First-principles data

Q: What does PBEsol+D3(BJ) give for the (001) surface of AuBe in P213 (9.3 Å film) (remark: doubtful)?
A: The electronic density of states near the Fermi level (within about 0.2 eV) is 0.250 states/eV per atom.

Task: estimate the LDA result for neutral interstitial Si in trigonal ordered Sn<sub>0.2</sub>Si<sub>0.8</sub>C in #156 (30-atom host supercell).
Answer: computed widest band gap in the vicinity of the Fermi level 0.460 eV and computed occupied-unoccupied gap 0.000 eV